{"formula": "monoclinic Cr2VO5", "sg": "Cc, monoclinic", "xc": "r2SCAN+U", "formation energy [eV per atom]": -2.38}
{"formula": "tetragonal Ba3CdZnSc2As2O5", "sg": "I-4m2, tetragonal", "xc": "DFT (r2SCAN)", "bulk modulus [GPa]": 81}
{"formula": "monoclinic Fe18Al20Ge", "sg": "P2/m, monoclinic", "xc": "DFT (r2SCAN)", "shear modulus [GPa]": 64, "Young's modulus [GPa]": 160}
{"formula": "Co3AsP", "sg": "P21/m", "xc": "r2SCAN+rVV10", "remark": "the magnetic order is undecided", "largest atomic moment [μB]": 0.91, "magnetisation [T]": 0.00, "size of the spin polarisation at Fermi level [%]": 0.00, "lead of parallel spins over the best other order [meV per magnetic atom]": -4}
{"formula": "chalcopyrite ZnGeSb2", "case": "start: r²SCAN", "xc": "G0W0@r2SCAN", "least direct gap by G0W0 from r2SCAN [eV]": 0.45, "excess of the least direct gap over the band gap by G0W0 from r2SCAN [eV]": 0.00}
{"formula": "cubic ZrNbFe4(110) surface", "sg": "F-43m, cubic", "xc": "r2SCAN+rVV10", "surface energy [J/m²]": 2.87}
{"formula": "InSbTe3", "sg": "R3m", "xc": "hybrid DFT (HSE06)", "calculated least direct gap [eV]": 0.87, "calculated band gap with spin-orbit coupling [eV]": 0.14}
{"formula": "Y4Zr4O5N4I6", "sg": "Immm", "xc": "r2SCAN+rVV10", "volume [Å³ per atom]": 22.5}
{"formula": "triclinic MgSc2NbO5N(011) surface", "sg": "P1, triclinic", "xc": "DFT (r2SCAN)", "surface energy [J/m²]": 1.51}
{"formula": "monoclinic FeNi2Bi", "sg": "C2/m, monoclinic", "xc": "r2SCAN+rVV10", "density [g/cm³]": 9.34, "energy above competing phases [meV/atom]": 55, "cohesive energy [eV/atom]": 4.36, "states at Fermi level [per eV per atom]": 0.55}
{"formula": "tetragonal LaOsSi", "sg": "P4/nmm, tetragonal", "xc": "r2SCAN+rVV10", "calculated band gap [eV]": 0.00}
{"formula": "hexagonal CaAuBi", "sg": "P6_3/mmc, hexagonal", "xc": "r2SCAN+rVV10", "formation energy [eV per atom]": -0.70}